Simulation summary

## Si: the Si(001) surface with 1 C, 2 Cl and 1 Si added, structure fe144f
PBEsol results
energy from the start: -1.62 eV

## HfO2: monoclinic HfO2 with 1 N and 1 O added, in charge state −1, structure a0283b
r²SCAN results
energy from the start: -2.48 eV